Simulation summary

AlInBeSe4 in I-4, no. 82; DFT (r2SCAN); electron DOS effective mass 0.26 m_e; effective density of states in the conduction band at room temperature 3.4e+18 per cm³; ΔE to next CB 0.95 eV; effective mass of holes 0.92 m_e; hole density-of-states effective mass 2.5 m_e; hole effective density of states (Nv) at room temperature 9.9e+19 per cm³